Within LAK, FeNi2HgN [P4/mmm] (on the lattice of FeNi2ZnN) is found to have an average DOS within approximately ±0.2 eV of the Fermi level of 0.375 states/eV per atom, a spin polarization ratio near the Fermi energy of -20.12 % and a largest atomic spin magnetic moment of 2.696 μ_B. Zr$_{3}$Sb [Pm$\bar{3}$m] (at the lattice parameters of Ti$_{3}$Sb) was studied in HISS, where its average DOS within approximately ±0.2 eV of the Fermi level equals 1.112 states/eV per atom and its avg. Fermi velocity v$_{F}$ equals 3.495 10⁵ m/s. PtPd$_{3}$Ge$_{2}$Si$_{2}$ [Amm2] (at the lattice parameters of PtNi$_{3}$Ge$_{2}$Si$_{2}$) was studied in LAK, where its average DOS within approximately ±0.2 eV of the Fermi level equals 0.186 states/eV per atom. FeTaF$_{6}$ [Fm$\bar{3}$m] was studied in LDA+U, where its average DOS within approximately ±0.2 eV of the Fermi level equals 0.594 states/eV per atom, its spin polarization ratio near the Fermi energy equals -99.97 % and its largest atomic spin magnetic moment equals 3.614 μ_B. Co3Ag2Ni [C2/m] was studied in rev-vdW-DF2, where its average DOS within approximately ±0.2 eV of the Fermi level equals 1.053 states/eV per atom, its spin polarization ratio near the Fermi energy equals -66.92 % and its largest atomic spin magnetic moment equals 1.663 μ_B. Within LDA, Zr$_{3}$NbN$_{4}$ [Pm$\bar{3}$m] is found to have an average DOS within approximately ±0.2 eV of the Fermi level of 0.390 states/eV per atom. Within optB88-vdW, MgPd$_{2}$Cd [Fm$\bar{3}$m] is found to have an average DOS within approximately ±0.2 eV of the Fermi level of 0.410 states/eV per atom and an avg. Fermi velocity v$_{F}$ of 8.151 10⁵ m/s. Sc2Sn [P63/mmc] was studied in PBEsol, where its average DOS within approximately ±0.2 eV of the Fermi level equals 1.514 states/eV per atom, its Voigt–Reuss–Hill shear modulus equals 39.79 GPa, its Hill Young's modulus E$_{H}$ equals 102.0 GPa, its single-crystal elastic constant C11 equals 137.2 GPa, its single-crystal elastic constant C12 equals 80.29 GPa and its single-crystal elastic constant C13 equals 29.24 GPa. NiAu$_{4}$Ag [P4/mmm] (under +1.5% shear between [100] and [001]) was studied in PBEsol, where its average DOS within approximately ±0.2 eV of the Fermi level equals 0.464 states/eV per atom, its strain energy E$_{s}$ equals 0.615 meV atom⁻¹ and its shearing stress (τ) equals 0.839 GPa. Within r2SCAN+rVV10, Li$_{2}$Si [R$\bar{3}$m] is found to have an average DOS within approximately ±0.2 eV of the Fermi level of 0.169 states/eV per atom. 4H-metallic silver ([11$\bar{2}$0] axis strained uniaxially by -1.2%) was studied in PBEsol, where its average DOS within approximately ±0.2 eV of the Fermi level equals 0.273 states/eV per atom, its avg. Fermi velocity v$_{F}$ equals 13.56 10⁵ m/s and its uniaxial stress (tension positive) equals -1.201 GPa. rock salt indium monoarsenide ((001)-plane biaxial strain: +2%, cell clamped out of plane) was studied in vdW-DF3-opt2, where its average DOS within approximately ±0.2 eV of the Fermi level equals 0.627 states/eV per atom, its avg. Fermi velocity v$_{F}$ equals 7.987 10⁵ m/s, its strain energy E$_{s}$ equals 8.421 meV atom⁻¹ and its mean biaxial stress (tension positive) equals 2.854 GPa.